Computed values

(11-20)-oriented AlCu6Co surface in No. 166, 6.0 Å film by hybrid DFT (HSE06) → vacuum work function 4.6 eV
(11-20)-oriented Ni2Co3Rh surface in No. 156, 3.8 Å film by DFT (r2SCAN) → vacuum work function 4.4 eV